Computed values

| Formula | Symmetry | Case | Functional | Remark | Result |
|---|---|---|---|---|---|
| SnCu₂SbBi₂ | Cm | with the lattice vectors of SnAu₂SbBi₂ | BEEF-vdW | - | density of states within about 0.2 eV of the Fermi level 0.431 states/eV per atom |
| UPdZn | P-62m | - | optB88-vdW+SOC | not the ground state | density of states within about 0.2 eV of the Fermi level 1.673 states/eV per atom; largest spin moment on one atom 1.807 μB; largest orbital moment on one atom, in size 1.576 μB |
| Zr₃TiC₂Sn₂ | P3m1 | +1.2% uniaxial strain parallel to [11-20] | r2SCAN+SOC | - | density of states within about 0.2 eV of the Fermi level 0.413 states/eV per atom |
| YZn₂Ga₂ | I4/mmm | - | MS-PBEl | - | density of states within about 0.2 eV of the Fermi level 0.233 states/eV per atom |
| Cd₅Li₄ | I4/mmm | - | GAM | doubtful | density of states within about 0.2 eV of the Fermi level 0.306 states/eV per atom |
| Au₅Al₃ | Cmmm | - | DFT-r2SCAN | - | density of states within about 0.2 eV of the Fermi level 0.220 states/eV per atom |
| Cs2NaZnF6 | Fm-3m | +0.5% biaxial strain in the (111) plane | DFT-PBEsol | doubtful: the average over energy may be far from the value at the Fermi level itself, and can even change the other way | density of states within about 0.2 eV of the Fermi level 0.955 states/eV per atom |
| Gd₂AgZn | P4/mmm | (001) plane strained biaxially by -2% | PBEsol+U | - | density of states within about 0.2 eV of the Fermi level 0.748 states/eV per atom; mean Fermi velocity 3.430 10⁵ m/s; spin polarisation near the Fermi level 29.53 %; largest spin moment on one atom 7.033 μB |